DFT results

Pt3PbBi4 (space group P6_3/mmc); r2SCAN; net spin moment 0.00 μ_B/atom
Ag2TiF8 (space group P-1); r²SCAN+U; net spin moment 0.00 μ_B/atom
SrZnSi2N4 (space group P-62c); r2SCAN; net spin moment 0.00 μ_B/atom
LiTbMgHg4 (space group Amm2); r2SCAN (remark: 4f moments left out); net spin moment 0.00 μ_B/atom
Ba3MnRu2O9 (space group P-3m1); r²SCAN+U; net spin moment 0.73 μ_B/atom
ScTi2Al7 (space group Cmmm); r2SCAN; net spin moment 0.00 μ_B/atom
Pb2ZnWO6 (space group R3); r²SCAN+rVV10; net spin moment 0.00 μ_B/atom
NaGaSn2S6 (space group I-42d); r2SCAN; net spin moment 0.00 μ_B/atom
Tl3TaTe4 (space group I-43m); PBE; net spin moment 0.00 μ_B/atom
PtGa2MoO6 (space group Cmmm); r2SCAN; net spin moment 0.00 μ_B/atom
Cs2NaWCl6 (space group Fm-3m); r²SCAN+rVV10; net spin moment 0.00 μ_B/atom
scandium aluminate (ScAlO3) (space group P6_3/mmc); r²SCAN+U; net spin moment 0.00 μ_B/atom